{"formula": "N vacancy with added H near the interface of Si3N4 on the polar faces of GaN", "case": "1.4 Å from the Si3N4/Ga-face GaN(0001) interface (interface 1), on the GaN side", "xc": "hybrid DFT (HSE06)", "remark": "one site in one model; the passivant doesn't stay bonded at the defect; its depth differs with its charge; not checked against measurements", "binding energy (positive if bound) relative to interstitial H 4.9 Å into the GaN (Fermi level at the VBM of GaN) [eV]": 0.09, "binding energy (positive if bound) relative to interstitial H 4.9 Å into the GaN (Fermi level at mid-gap of GaN) [eV]": 0.76}
{"formula": "cubic nickel monoaluminide (NiAl)", "sg": "Pm-3m", "case": "randomly distributed substitutional Ar on Al sites, 12% of Al sites, equivalent to 6.1 per 100 total lattice sites", "xc": "r2SCAN on PBEsol geometries", "remark": "the lattice partly rebuilt itself on relaxing; a cell changed shape, which a film might not allow", "rough share of the projected density of states at the Fermi level (on Ni) [%]": 91, "rough share of the projected density of states at the Fermi level (on Al) [%]": 8, "rough share of the projected density of states at the Fermi level (on Ar) [%]": 1}
{"formula": "alpha-aluminum(III) oxide", "case": "In incorporated on the Al sublattice, N↑ − N↓ equivalent to 1 μB at q = -1 and 0 μB at q = -2", "xc": "DFT (r2SCAN)", "remark": "one charge is never the lowest (negative U); such energies were too low in their lab check", "vertical photoionization energy (electron release from charge -2) [eV]": 1.92, "vertical emission energy if radiative (hole capture at charge -2) [eV]": 5.23}
{"formula": "reaction Ni(iPr-dad)* + O* → Ni* + CH3CH(CH3)NCH(O)CHNCH(CH3)CH3* on Ni(111)", "case": "iPr-dad: 1,4-diisopropyl-1,4-diazabutadiene", "xc": "RPBE//rev-vdW-DF2", "remark": "the saddle is only one stage's, and another may be higher; DFT didn't follow the whole path", "activation barrier from the separately adsorbed reactants [eV]": 1.93}